thermal ALD of molybdenum on Mo(110) with MoO₂I₂ as the precursor and 1,3-cyclohexadiene as the co-reactant, doses: 10 Pa for 2 s then 100 Pa for 10 s, with 5 s purges, chd: 1,3-cyclohexadiene
functional: a mean-field microkinetic model on rev-vdW-DF2 (worse than guessing on published processes)
remark: this model missed its lab check; saturation is unsure, as dense layers rebuild the surface; no growth of Mo, with solid MoO2 favoured; that may be false, as this functional puts deposition too far uphill
net Mo growth per cycle (300 °C): 0.00 atoms/nm²

MoOCl₄/SiCl₄/H₂ thermal ALD of MoSi₂ (dosed in that order) on Si-terminated t-MoSi₂(112) (t = tetragonal), doses: 10 Pa for 2 s then 100 Pa for 10 s then 100 Pa for 10 s, with 5 s purges
functional: a mean-field microkinetic model on rev-vdW-DF2 (worse than guessing on published processes)
remark: this model missed its lab check; some by-products' volatility is assumed; saturation is unsure, as dense layers rebuild the surface; no growth of MoSi2, with solid SiO2 favoured; that may be false, as this functional puts deposition too far uphill
net Mo growth per cycle (300 °C): 0.00 atoms/nm²
net Si growth per cycle (300 °C): -0.0054 atoms/nm²
net Mo growth per cycle (400 °C): 0.00 atoms/nm²
net Si growth per cycle (400 °C): 0.00 atoms/nm²

thermal ALD, film: Mo₅Si₃, starting surface: Mo₅Si₃(110), Si-terminated, pulse sequence: MoF₅, SiH₂Cl₂, doses: 10 Pa for 2 s then 100 Pa for 10 s, with 5 s purges
functional: a mean-field microkinetic model on r²SCAN+rVV10//rev-vdW-DF2 (worse than guessing on published processes)
remark: this model missed its lab check; growth from the precursor alone may be false; some by-products' volatility is assumed; saturation is unsure, as dense layers rebuild the surface; self-limited growth, off the film's composition; the amount may depend on the film's assumed reach; growth that counts as self-limited may still rise with the dose
net Mo growth per cycle (300 °C): 0.47 atoms/nm²
net Si growth per cycle (300 °C): 0.95 atoms/nm²
net Mo growth per cycle (400 °C): 0.88 atoms/nm²
net Si growth per cycle (400 °C): 1.8 atoms/nm²